Calculated properties

crystal  system  method  remark  result
Ru(0001) (clean surface)  reaction [CH3O3S]* + HfCl4 → Cl* + [CH3O3S]HfCl3* at a full inhibitor layer of methanesulfonic acid (bound by MeSO3H → CH3SO3* + ½ H2; 5.7 per nm²), less one molecule per cell,, 10 Pa gas pressure, 1.57 nm² cell  transition-state theory on r²SCAN+rVV10  not checked against measurements; from a constrained structure, not a true saddle; the top may be a constrained point on the way into the layer; with estimated vibrations  Arrhenius activation energy for reaction from the adsorbed state (250 °C) 0.97 eV; log10 A (s⁻¹), reaction from the adsorbed state, 250 °C 12.6; log10 of the forward rate constant from the adsorbed state (s⁻¹) at 250 °C 3.3; log10(k_−1/s⁻¹) for the reverse step at 250 °C -1.9; log10 of forward reaction events per site per second at 250 °C, disregarding the reverse reaction 2.8
amorphous Si3N4 with 4.3 NH2 and 4.3 NH per nm²  reaction N-H* + RuCp2 → N-Ru(C5H5)* + CpH (RuCp2 = bis(cyclopentadienyl)ruthenium) at a full inhibitor layer of acetic acid (bound by AcOH + NH2* → C2H3O2* + NH3; 4.3 per nm²), 1.16 nm² cell, gas at 10 Pa  transition-state theory on ωB97M-V//r²SCAN+rVV10  not checked against measurements; its edge-sharing tetrahedra may be unusually reactive; one patch of a glass that a learned potential made; the slab has a lower form; with estimated vibrations  Arrhenius activation energy for reaction from the adsorbed state (250 °C) 3.49 eV; log10 of the forward rate constant from the adsorbed state (s⁻¹) at 250 °C -21.9; log10(k_−1/s⁻¹) for the reverse step at 250 °C 4.0; EA (Arrhenius) for volatile product desorption at 250 °C 1.22 eV; log10 of the first-order rate constant for desorption of the gaseous product in s⁻¹ at 250 °C 6.6; log10 of the fraction of impinging molecules that react at 250 °C -30.9
amorphous SiO2 after drying, with exposed, strained Si and a free OH coverage of 1.4 per nm²  reaction SiH3Me → SiH2Me* + H* (opening one of the surface's Si-O bonds; SiH3Me = methylsilane), 10 Pa gas pressure, 1.45 nm² cell  transition-state theory on HSE06-D3(BJ)//r²SCAN+rVV10  r2SCAN+rVV10 missed its lab check on sticking probabilities; one patch of a glass that a learned potential made; the slab has a lower form  Arrhenius activation energy for reaction from the adsorbed state (250 °C) 0.31 eV; log10 of the forward rate constant from the adsorbed state (s⁻¹) at 250 °C 7.8; log10(k_−1/s⁻¹) for the reverse step at 250 °C -3.1; log10 of forward reaction events per site per second at 250 °C, disregarding the reverse reaction 1.2
amorphous HfO2 surface with an OH density of 6.7 nm⁻²  reaction O-H* + HfCp2Cl2 → O-Hf(C5H5)2Cl* + HCl (HfCp2Cl2 = dichlorobis(cyclopentadienyl)hafnium) at a full inhibitor layer of (dimethylamino)trimethylsilane (bound by SiMe3(NMe2) + H* → SiC3H9* + C2H7N; 2.5 per nm²), less one molecule per cell,, 10 Pa gas pressure, 1.19 nm² cell  transition-state theory on HSE06-D3(BJ)//r²SCAN+rVV10  not checked against measurements; from a constrained structure, not a true saddle; one patch of a glass that a learned potential made; with estimated vibrations  Arrhenius activation energy for reaction from the adsorbed state (250 °C) 1.47 eV; log10 of the forward rate constant from the adsorbed state (s⁻¹) at 250 °C -0.8; log10 of the fraction of impinging molecules that react at 250 °C -6.7
amorphous Al2O3 surface with an OH density of 7.2 nm⁻²  reaction O-H* + MoCl5 → O-MoCl4* + HCl at a full inhibitor layer of 1,2,4-triazole (bound by triazole + OH* → C2H2N3* + H2O; 2.7 per nm²), less one molecule per cell,, 10 Pa gas pressure, 1.11 nm² cell  transition-state theory on HSE06-D3(BJ)//r²SCAN+rVV10  not checked against measurements; one patch of a glass that a learned potential made; the slab has a lower form; with estimated vibrations  Arrhenius activation energy for reaction from the adsorbed state (400 °C) 0.56 eV; log10 of the forward rate constant from the adsorbed state (s⁻¹) at 400 °C 9.0; log10(k_−1/s⁻¹) for the reverse step at 400 °C 6.6; log10 of the fraction of impinging molecules that react at 400 °C 0.0
W(110) (clean surface)  reaction [C2H3O2]* + HfCp2Cl2 → Cl* + [C2H3O2]Hf(C5H5)2Cl* (HfCp2Cl2 = dichlorobis(cyclopentadienyl)hafnium) at a full inhibitor layer of acetic acid (bound by AcOH → C2H3O2* + ½ H2; 7.4 per nm²), less one molecule per cell,, 10 Pa gas pressure, 1.48 nm² cell  transition-state theory on optB88-vdW//r²SCAN+rVV10  not checked against measurements; a structure isn't fully relaxed; an upper limit; from a constrained structure, not a true saddle; the true top may be higher; with estimated vibrations  Arrhenius activation energy for reaction from the adsorbed state (250 °C) 1.97 eV; log10 of the forward rate constant from the adsorbed state (s⁻¹) at 250 °C -6.9; log10 of the fraction of impinging molecules that react at 250 °C -20.3
clean (100) surface of TiN  reaction Ru(tmm)(CO)3 → Ru(tmm)(CO)2* + CO* (Ru(tmm)(CO)3 = tricarbonyl(trimethylenemethane)ruthenium) at a full inhibitor layer of aniline (bound by aniline → C6H6N* + ½ H2; 4.5 per nm²), less one molecule per cell,, 10 Pa gas pressure, 1.78 nm² cell  transition-state theory on rev-vdW-DF2//r²SCAN+rVV10  not checked against measurements; from a constrained structure, not a true saddle; with estimated vibrations  Arrhenius activation energy for reaction from the adsorbed state (250 °C) 0.83 eV; log10 of the forward rate constant from the adsorbed state (s⁻¹) at 250 °C 5.1; log10(k_−1/s⁻¹) for the reverse step at 250 °C 8.8; log10 of forward reaction events per site per second at 250 °C, disregarding the reverse reaction -8.5